Computed values

Task: estimate the PBEsol+DMFT result for a (0001)-cut slab of Pt2Cu (about 13 Å thick, with Pd for the outermost Pt).
Answer: long-time d-shell moment in the paramagnet (maximum over sites) 0.047 Bohr magnetons, maximum equal-time d-shell moment 0.611 Bohr magnetons and quasiparticle mass renormalisation 1.028

Q: What does PBEsol+DMFT give for a (111)-cut slab of TaRh3 (about 11 Å thick)?
A: The long-time d-shell moment in the paramagnet (maximum over sites) is 0.097 Bohr magnetons, the maximum equal-time d-shell moment is 1.267 Bohr magnetons and the quasiparticle mass renormalisation is 1.135.

Task: estimate the PBEsol+DMFT result for tetragonal Y2MnPt3Si4 (space group P-4m2, no. 115).
Answer: long-time d-shell moment in the paramagnet (maximum over sites) 1.213 Bohr magnetons and maximum equal-time d-shell moment 2.266 Bohr magnetons

Task: estimate the PBEsol+DMFT result for monoclinic Ni6MnFe5 (space group Cm, no. 8).
Answer: long-time d-shell moment in the paramagnet (maximum over sites) 2.969 Bohr magnetons and maximum equal-time d-shell moment 3.288 Bohr magnetons

Q: What does PBEsol+DMFT give for orthorhombic SrNbO3?
A: The long-time d-shell moment in the paramagnet (maximum over sites) is 0.194 Bohr magnetons, the maximum equal-time d-shell moment is 1.494 Bohr magnetons and the quasiparticle mass renormalisation is 1.237.

Q: What does PBEsol+DMFT give for rhombohedral Hf5ZrVN7 (space group R3m, no. 160) (remark: not the ground state)?
A: The long-time d-shell moment in the paramagnet (maximum over sites) is 1.897 Bohr magnetons and the maximum equal-time d-shell moment is 2.405 Bohr magnetons.

Q: What does PBEsol+DMFT give for the neutral Au_Si defect in cubic V6AuSi (space group Pm-3, no. 200) (32-atom cell)?
A: The long-time d-shell moment in the paramagnet (maximum over sites) is 0.349 Bohr magnetons and the maximum equal-time d-shell moment is 1.931 Bohr magnetons.

Q: What does PBEsol+DMFT give for the (100) surface of MnAl3 (space group P42/mnm) (6.2 Å film)?
A: The long-time d-shell moment in the paramagnet (maximum over sites) is 3.650 Bohr magnetons and the maximum equal-time d-shell moment is 3.758 Bohr magnetons.

Q: What does PBEsol+DMFT give for cubic Ir4Rh4Zn4AlIn3 (space group P-43m, no. 215)?
A: The long-time d-shell moment in the paramagnet (maximum over sites) is 0.050 Bohr magnetons, the maximum equal-time d-shell moment is 1.114 Bohr magnetons and the quasiparticle mass renormalisation is 1.069.

Task: estimate the PBEsol+DMFT result for the Zr_Ta defect in trigonal Ta2NbB6 (space group P-31m, no. 162) (1 in 6).
Answer: long-time d-shell moment in the paramagnet (maximum over sites) 0.056 Bohr magnetons and maximum equal-time d-shell moment 1.677 Bohr magnetons

Q: What does PBEsol+DMFT give for NbWMn4 (space group F-43m)?
A: The long-time d-shell moment in the paramagnet (maximum over sites) is 0.528 Bohr magnetons and the maximum equal-time d-shell moment is 2.054 Bohr magnetons.

Task: estimate the PBEsol+DMFT result for a neutral O vacancy in BaPdSbO6 (space group P312) (27-atom cell).
Answer: long-time d-shell moment in the paramagnet (maximum over sites) 0.019 Bohr magnetons and maximum equal-time d-shell moment 1.112 Bohr magnetons

Task: estimate the PBEsol+DMFT result for the Ni_Si defect in wurtzite-stannite Cu2ZnSiSe4 (1 in 4).
Answer: long-time d-shell moment in the paramagnet (maximum over sites) 0.395 Bohr magnetons and maximum equal-time d-shell moment 1.018 Bohr magnetons

Task: estimate the PBEsol+DMFT result for Sr substituting for Ca in BaCaFe2O6 (space group P4/mmm) (1 in 4).
Answer: long-time d-shell moment in the paramagnet (maximum over sites) 3.729 Bohr magnetons and maximum equal-time d-shell moment 3.893 Bohr magnetons

Task: estimate the PBEsol+DMFT result for monoclinic Ge2VF8 (space group C2/m, no. 12).
Answer: long-time d-shell moment in the paramagnet (maximum over sites) 1.884 Bohr magnetons and maximum equal-time d-shell moment 2.120 Bohr magnetons

Task: estimate the PBEsol+DMFT result for cubic CoSn (space group Pm-3m, no. 221).
Answer: long-time d-shell moment in the paramagnet (maximum over sites) 0.347 Bohr magnetons, maximum equal-time d-shell moment 1.351 Bohr magnetons and quasiparticle mass renormalisation 1.601

Task: estimate the PBEsol+DMFT result for the neutral O_i defect in cubic Ba2RuH6 (space group Fm-3m, no. 225) (36-atom cell).
Answer: long-time d-shell moment in the paramagnet (maximum over sites) 0.040 Bohr magnetons and maximum equal-time d-shell moment 1.180 Bohr magnetons

Q: What does PBEsol+DMFT give for orthorhombic RhCoCuAl3(010) surface (space group Amm2, no. 38) (4.1 Å film)?
A: The long-time d-shell moment in the paramagnet (maximum over sites) is 0.288 Bohr magnetons, the maximum equal-time d-shell moment is 1.394 Bohr magnetons and the quasiparticle mass renormalisation is 1.307.

Task: estimate the PBEsol+DMFT result for a neutral He interstitial in CuSeO4 (space group C2/c) (36-atom cell).
Answer: long-time d-shell moment in the paramagnet (maximum over sites) 0.857 Bohr magnetons and maximum equal-time d-shell moment 0.940 Bohr magnetons

Q: What does PBEsol+DMFT give for orthorhombic CoCu8 (space group Immm, no. 71)?
A: The long-time d-shell moment in the paramagnet (maximum over sites) is 1.112 Bohr magnetons, the maximum equal-time d-shell moment is 1.621 Bohr magnetons and the quasiparticle mass renormalisation is 2.539.

Task: estimate the PBEsol+DMFT result for orthorhombic MnFe4(010) surface (space group Fmmm, no. 69) (5.9 Å film).
Answer: long-time d-shell moment in the paramagnet (maximum over sites) 2.818 Bohr magnetons and maximum equal-time d-shell moment 3.209 Bohr magnetons

Task: estimate the PBEsol+DMFT result for the neutral Fe_P defect in tetragonal Fe5GaP (space group P4/mmm, no. 123) (28-atom cell).
Answer: long-time d-shell moment in the paramagnet (maximum over sites) 1.910 Bohr magnetons and maximum equal-time d-shell moment 2.363 Bohr magnetons

Task: estimate the PBEsol+DMFT result for hexagonal Nb2Mn3Al(10-10) surface (space group P6_3/mmc, no. 194) (8.3 Å film).
Answer: long-time d-shell moment in the paramagnet (maximum over sites) 3.161 Bohr magnetons and maximum equal-time d-shell moment 3.399 Bohr magnetons

Q: What does PBEsol+DMFT give for HfNb4N5 (space group I4/m)?
A: The long-time d-shell moment in the paramagnet (maximum over sites) is 0.111 Bohr magnetons, the maximum equal-time d-shell moment is 1.588 Bohr magnetons and the quasiparticle mass renormalisation is 1.095.

Task: estimate the PBEsol+DMFT result for a neutral Cu-on-Mn antisite in Ti4MnCu (space group P4/mmm) (24-atom cell).
Answer: long-time d-shell moment in the paramagnet (maximum over sites) 0.354 Bohr magnetons and maximum equal-time d-shell moment 1.864 Bohr magnetons

Task: estimate the PBEsol+DMFT result for D019 MoCo3 (space group P63/mmc).
Answer: long-time d-shell moment in the paramagnet (maximum over sites) 0.264 Bohr magnetons and maximum equal-time d-shell moment 1.772 Bohr magnetons

Task: estimate the PBEsol+DMFT result for the Cd_Al defect in cubic NbCo4Al (space group F-43m, no. 216) (1 in 4).
Answer: long-time d-shell moment in the paramagnet (maximum over sites) 0.326 Bohr magnetons and maximum equal-time d-shell moment 1.759 Bohr magnetons

Task: estimate the PBEsol+DMFT result for a (11-20)-cut slab of PtAu3 (about 7 Å thick ({110} on the underlying cubic axes), with Pd for the outermost Au).
Answer: long-time d-shell moment in the paramagnet (maximum over sites) 0.077 Bohr magnetons, maximum equal-time d-shell moment 0.646 Bohr magnetons and quasiparticle mass renormalisation 1.041

Task: estimate the PBEsol+DMFT result for cubic TiMnRhCo(110) surface (space group F-43m, no. 216) (6.3 Å film).
Answer: long-time d-shell moment in the paramagnet (maximum over sites) 3.866 Bohr magnetons and maximum equal-time d-shell moment 3.969 Bohr magnetons

Q: What does PBEsol+DMFT give for the Fe_Cu defect in tetragonal MoCuAl4 (space group P4/mmm, no. 123) (1 in 4)?
A: The long-time d-shell moment in the paramagnet (maximum over sites) is 1.457 Bohr magnetons and the maximum equal-time d-shell moment is 1.981 Bohr magnetons.

Q: What does PBEsol+DMFT give for monoclinic Co3Ni8 (space group C2/m, no. 12)?
A: The long-time d-shell moment in the paramagnet (maximum over sites) is 1.165 Bohr magnetons, the maximum equal-time d-shell moment is 1.716 Bohr magnetons and the quasiparticle mass renormalisation is 2.415.

Q: What does PBEsol+DMFT give for the Ni_Co defect in hexagonal MnCoGe (space group P6_3/mmc, no. 194) (1 in 12)?
A: The long-time d-shell moment in the paramagnet (maximum over sites) is 3.164 Bohr magnetons and the maximum equal-time d-shell moment is 3.398 Bohr magnetons.